1. calcium magnesium silicide (space group P21/m): r²SCAN shear modulus 45.7 GPa, Young's modulus 107 GPa, lateral contraction ratio ν 0.17, density 2.25 g/cm^3, hydrostatic bulk modulus 53.1 GPa, universal anisotropic index 0.04